Within non-spin-polarized r²SCAN+rVV10//rev-vdW-DF2 in VASP, the reaction NH3* + F* → NH2* + HF* on β-Mo2N(001) (remark: the same calculation in rev-vdW-DF2 missed its lab check; these minima needn't be the lowest) is found to have a forward barrier height from the neighboring reactant-side minimum to the saddle point of 1.489 eV and an intrinsic reverse barrier from the local minimum adjoining the transition state on the product side of 0.045 eV.

Within non-spin-polarized r²SCAN+rVV10//rev-vdW-DF2, the ScBr3* → ScBr2* + Br* step on an Al3Sc(111) slab (remark: the same calculation in rev-vdW-DF2 missed its lab check; these minima needn't be the lowest) is found to have a forward barrier height from the neighboring reactant-side minimum to the saddle point of 0.823 eV and an intrinsic reverse barrier from the local minimum adjoining the transition state on the product side of 0.103 eV.

the reaction H2O* + O* → 2 OH* on IrAl(110) was studied in non-spin-polarized r²SCAN+rVV10//rev-vdW-DF2 (remark: the same calculation in rev-vdW-DF2 missed its lab check; these minima needn't be the lowest), where its forward barrier height from the neighboring reactant-side minimum to the saddle point equals 0.095 eV and its intrinsic reverse barrier from the local minimum adjoining the transition state on the product side equals 0.215 eV.

Within non-spin-polarized r²SCAN+rVV10//rev-vdW-DF2 in VASP, CH2NH2(ads) → CH2NH(ads) + H(ads) on the Mo(321) surface (remark: the same calculation in rev-vdW-DF2 missed its lab check; these minima needn't be the lowest) is found to have a forward barrier height from the neighboring reactant-side minimum to the saddle point of 1.007 eV and an intrinsic reverse barrier from the local minimum adjoining the transition state on the product side of 0.814 eV.

the SiClF* → SiF* + Cl* step on an IrSi(011) slab was studied in non-spin-polarized r²SCAN+rVV10//rev-vdW-DF2 in VASP (remark: the same calculation in rev-vdW-DF2 missed its lab check; these minima needn't be the lowest), where its forward barrier height from the neighboring reactant-side minimum to the saddle point equals 0.445 eV and its intrinsic reverse barrier from the local minimum adjoining the transition state on the product side equals 0.469 eV.

Within non-spin-polarized r²SCAN+rVV10//rev-vdW-DF2 in VASP, the reaction Al(C2H5)2F* → Al(C2H5)2* + F* on NiAl(110) (remark: the same calculation in rev-vdW-DF2 missed its lab check; these minima needn't be the lowest) is found to have a forward barrier height from the neighboring reactant-side minimum to the saddle point of 0.565 eV and an intrinsic reverse barrier from the local minimum adjoining the transition state on the product side of 0.012 eV.

Within non-spin-polarized r²SCAN+rVV10//rev-vdW-DF2 in VASP, the reaction Ti(cyclo[CCHCHCHCH])Cl3* → TiCl3* + cyclo[CCHCHCHCH]* on Al3Ti(110) (remark: the same calculation in rev-vdW-DF2 missed its lab check; these minima needn't be the lowest) is found to have a forward barrier height from the neighboring reactant-side minimum to the saddle point of 0.703 eV and an intrinsic reverse barrier from the local minimum adjoining the transition state on the product side of 0.017 eV.

Within non-spin-polarized r²SCAN+rVV10//rev-vdW-DF2 in VASP, the reaction cyclo[C(CC)CCCHCHCH]* → cyclo[C(C)CCCHCHCH]* + C* on Ru(10-15) (remark: the same calculation in rev-vdW-DF2 missed its lab check; these minima needn't be the lowest) is found to have a forward barrier height from the neighboring reactant-side minimum to the saddle point of 1.511 eV and an intrinsic reverse barrier from the local minimum adjoining the transition state on the product side of 0.705 eV.

the reaction Al(CH3)I* → AlI* + CH3* on γ-TiAl(110) was studied in non-spin-polarized r²SCAN+rVV10//rev-vdW-DF2 in VASP (remark: the same calculation in rev-vdW-DF2 missed its lab check; these minima needn't be the lowest), where its forward barrier height from the neighboring reactant-side minimum to the saddle point equals 0.401 eV and its intrinsic reverse barrier from the local minimum adjoining the transition state on the product side equals 0.042 eV.

Within non-spin-polarized r²SCAN+rVV10//rev-vdW-DF2 in VASP, the reaction CCCC* → CCC* + C* on NiSi(111) (remark: the same calculation in rev-vdW-DF2 missed its lab check; these minima needn't be the lowest) is found to have a forward barrier height from the neighboring reactant-side minimum to the saddle point of 0.786 eV and an intrinsic reverse barrier from the local minimum adjoining the transition state on the product side of -0.015 eV.

Within non-spin-polarized r²SCAN+rVV10//rev-vdW-DF2, the reaction Mo(N(CH3)2)2* → Mo(CH3NCH2)(N(CH3)2)* + H* on hexagonal MoSi2(10-11) (remark: the same calculation in rev-vdW-DF2 missed its lab check; these minima needn't be the lowest) is found to have a forward barrier height from the neighboring reactant-side minimum to the saddle point of 0.488 eV and an intrinsic reverse barrier from the local minimum adjoining the transition state on the product side of 0.402 eV.

Within non-spin-polarized r²SCAN+rVV10//rev-vdW-DF2, the CH3CHCH2* → CH2CHCH2* + H* step on a CoSi2(110) slab (remark: the same calculation in rev-vdW-DF2 missed its lab check; these minima needn't be the lowest) is found to have a forward barrier height from the neighboring reactant-side minimum to the saddle point of 0.113 eV and an intrinsic reverse barrier from the local minimum adjoining the transition state on the product side of 0.223 eV.

Within non-spin-polarized r²SCAN+rVV10//rev-vdW-DF2 in VASP, the reaction SiHOC(CH3)(CHC(CH3)(O))* → SiOC(CH3)(CHC(CH3)(O))* + H* on MnP-type RhSi(011) (remark: the same calculation in rev-vdW-DF2 missed its lab check; these minima needn't be the lowest) is found to have a forward barrier height from the neighboring reactant-side minimum to the saddle point of 0.148 eV and an intrinsic reverse barrier from the local minimum adjoining the transition state on the product side of 0.020 eV.

Within non-spin-polarized r²SCAN+rVV10//rev-vdW-DF2 in VASP, the elementary step Al(CH3)2ClF* → Al(CH3)ClF* + CH3* on the (100) surface of RuAl (remark: the same calculation in rev-vdW-DF2 missed its lab check; these minima needn't be the lowest) is found to have a forward barrier height from the neighboring reactant-side minimum to the saddle point of 0.621 eV and an intrinsic reverse barrier from the local minimum adjoining the transition state on the product side of 0.602 eV.

CH3CH2CH2CH2(ads) → CH3CH2CHCH2(ads) + H(ads) on the Ir(111) surface was studied in non-spin-polarized r²SCAN+rVV10//rev-vdW-DF2 in VASP (remark: the same calculation in rev-vdW-DF2 missed its lab check; these minima needn't be the lowest), where its forward barrier height from the neighboring reactant-side minimum to the saddle point equals 0.392 eV and its intrinsic reverse barrier from the local minimum adjoining the transition state on the product side equals 0.581 eV.

Within non-spin-polarized r²SCAN+rVV10//rev-vdW-DF2 in VASP, the TiH(NH2)F* → Ti(NH2)F* + H* step on a TiN(100) slab (remark: the same calculation in rev-vdW-DF2 missed its lab check; these minima needn't be the lowest) is found to have a forward barrier height from the neighboring reactant-side minimum to the saddle point of 1.145 eV and an intrinsic reverse barrier from the local minimum adjoining the transition state on the product side of 0.430 eV.

the reaction SiH2F2* → SiHF2* + H* on PtSi(011) was studied in non-spin-polarized r²SCAN+rVV10//rev-vdW-DF2 in VASP (remark: the same calculation in rev-vdW-DF2 missed its lab check; these minima needn't be the lowest), where its forward barrier height from the neighboring reactant-side minimum to the saddle point equals 0.225 eV and its intrinsic reverse barrier from the local minimum adjoining the transition state on the product side equals 1.821 eV.

the reaction ZnCl2* → ZnCl* + Cl* on Cu(111) was studied in non-spin-polarized r²SCAN+rVV10//rev-vdW-DF2 (remark: the same calculation in rev-vdW-DF2 missed its lab check; these minima needn't be the lowest), where its forward barrier height from the neighboring reactant-side minimum to the saddle point equals -0.005 eV and its intrinsic reverse barrier from the local minimum adjoining the transition state on the product side equals 0.355 eV.

Within non-spin-polarized r²SCAN+rVV10//rev-vdW-DF2, CH2NH2(ads) → CH2NH(ads) + H(ads) on the W(110) surface (remark: the same calculation in rev-vdW-DF2 missed its lab check; these minima needn't be the lowest) is found to have a forward barrier height from the neighboring reactant-side minimum to the saddle point of 0.945 eV and an intrinsic reverse barrier from the local minimum adjoining the transition state on the product side of 1.727 eV.

Within non-spin-polarized r²SCAN+rVV10//rev-vdW-DF2 in VASP, the reaction TiI4* + Si* → TiI3* + SiI* on TiSi(210) (remark: the same calculation in rev-vdW-DF2 missed its lab check; these minima needn't be the lowest) is found to have a forward barrier height from the neighboring reactant-side minimum to the saddle point of 0.125 eV and an intrinsic reverse barrier from the local minimum adjoining the transition state on the product side of 0.501 eV.

the reaction cyclo[CH(SiCl2)CHCHCHCH]* → cyclo[CH(SiCl)CHCHCHCH]* + Cl* on CsCl-type RuSi(110) was studied in non-spin-polarized r²SCAN+rVV10//rev-vdW-DF2 (remark: the same calculation in rev-vdW-DF2 missed its lab check; these minima needn't be the lowest), where its forward barrier height from the neighboring reactant-side minimum to the saddle point equals 0.714 eV and its intrinsic reverse barrier from the local minimum adjoining the transition state on the product side equals 0.144 eV.

the reaction HfCpCl2* → HfCpCl* + Cl* on HfN(100) was studied in non-spin-polarized r²SCAN+rVV10//rev-vdW-DF2 in VASP (remark: the same calculation in rev-vdW-DF2 missed its lab check; these minima needn't be the lowest), where its forward barrier height from the neighboring reactant-side minimum to the saddle point equals 0.457 eV and its intrinsic reverse barrier from the local minimum adjoining the transition state on the product side equals 0.485 eV.

Within non-spin-polarized r²SCAN+rVV10//rev-vdW-DF2, the reaction SiBrCl* → SiBr* + Cl* on C49-TiSi2(021) (remark: the same calculation in rev-vdW-DF2 missed its lab check; these minima needn't be the lowest) is found to have a forward barrier height from the neighboring reactant-side minimum to the saddle point of 0.022 eV and an intrinsic reverse barrier from the local minimum adjoining the transition state on the product side of 1.284 eV.

Within non-spin-polarized r²SCAN+rVV10//rev-vdW-DF2 in VASP, the reaction SiHI3* → SiI3* + H* on δ-Ni2Si(100) (remark: the same calculation in rev-vdW-DF2 missed its lab check; these minima needn't be the lowest) is found to have a forward barrier height from the neighboring reactant-side minimum to the saddle point of 0.023 eV and an intrinsic reverse barrier from the local minimum adjoining the transition state on the product side of 0.194 eV.